Ru [P63/mmc], ordered alloy with Y on 1 of 16 Ru sites, neutral Ru15Y cell of symmetry P-6m2 | RPBE | mean a-axis lattice parameter in terms of the host cell: 2.769 Å | average c-axis length normalized to the host unit cell: 4.404 Å
Mo [Im-3m], ordered substitutional alloy with Bi occupying 1/16 of the Mo sites, neutral Mo15Bi supercell, space group Pm-3m | DFT (PBEsol) | mean a-axis lattice parameter in terms of the host cell: 3.160 Å
Si [Fd-3m], ordered substitutional alloy with N occupying 1/16 of the Si sites, R3m Si15N simulation cell, zero net charge | DFT (r2SCAN) | mean a-axis lattice parameter in terms of the host cell: 5.347 Å | mean interaxial angle α in the host-cell setting: 88.57 ° | mean cell angle β of the host's cell: 88.57 ° | mean lattice angle γ of the host cell: 88.57 °
Cu [Fm-3m], ordered substitutional alloy with Nb occupying 1/16 of the Cu sites, neutral Cu15Nb cell, space group Im-3m | DFT (r2SCAN) | mean a-axis lattice parameter in terms of the host cell: 3.626 Å
W [Im-3m], ordered substitutional alloy with Ni occupying 1/16 of the W sites, neutral W15Ni supercell, space group Pm-3m | DFT (r2SCAN) | mean a-axis lattice parameter in terms of the host cell: 3.150 Å